Calculated properties

compound, space group, functional, remark, result
C28H32MnN10O8, "P-1, triclinic", r2SCAN+rVV10, -, Mn 3d PDOS per atom integrated over occupied states 5.2; DOS-weighted average of E − E_VBM over occupied Mn 3d states -1.90 eV; C 2p PDOS per atom integrated over occupied states 2.8; DOS-weighted average of E − E_VBM over occupied C 2p states -6.39 eV; O 2p PDOS per atom integrated over occupied states 4.5; DOS-weighted average of E − E_VBM over occupied O 2p states -5.16 eV
Y4AlGe8, Pmm2, r²SCAN, -, D_calc 5.87 g/cm^3
LaMoN3, "R3c, rhombohedral", r²SCAN, -, valence-band hole effective mass within the ab plane 1.3 m₀; hole effective mass along [001] 1.3 m₀
Pd4PtSb2, "P4/mmm, tetragonal", r²SCAN, -, electric field gradient (EFG) Vzz at palladium nuclei -3.89 ×10²¹ V/m²; EFG asymmetry parameter η at the Pd site 0.93; unsigned quadrupole coupling constant (QCC) of Pd 62.1 MHz; position of the highest-frequency peak in the palladium NQR spectrum 16.6 MHz
NaInGeS4, "Cmcm, orthorhombic", r2SCAN+rVV10, -, avg. Bader charge (Na) 0.86 e; avg. Bader charge (In) 1.37 e; avg. Bader charge (Ge) 1.47 e; avg. Bader charge (S) -0.93 e
Cs2AgNpO6, "I4/mmm, tetragonal", r²SCAN, "Its Ag is formally divalent, but has no moment here. Opposed spins weren't tried, and may lie lower and have a far wider gap, so this state and its values may be false", formation energy relative to the convex hull 67 meV per atom; atomisation energy per atom 4.42 eV/atom; D_calc 6.55 g/cm^3; formation energy with SOC -1.898 eV/atom
ScSn2, "I4_1/amd, tetragonal", r²SCAN, -, colour parameter L* 81; CIE a* 2; yellowness (b*) 3; C* value in CIELAB color space 3
SiH3F, P21/c, r2SCAN+rVV10 shifted to the HSE06 gap, -, 589 nm refractive index for polarization 4° off the c-axis 1.47; index of refraction for b-polarized light (589 nm) 1.51; principal refractive index at 589 nm (axis close to the bc-plane normal) 1.51
Mg6Ni2Ga, Immm, r²SCAN, -, "ε″ (interband, 3 eV) 11; ε″ (interband, 5 eV) 2.6"
CaHg3F8, "Pm-3m, cubic", r²SCAN, -, energy offset between the first and second valence bands 0.00 eV
TlPbUCl6, "P-31c, trigonal", HSE, -, calculated energy band gap 2.79 eV
RbTl(SH)2, I4/m, r²SCAN, -, DOS-weighted average of E − E_VBM over occupied H 1s states -4.51 eV; S 3p PDOS per atom integrated over occupied states 4.8; DOS-weighted average of E − E_VBM over occupied S 3p states -1.73 eV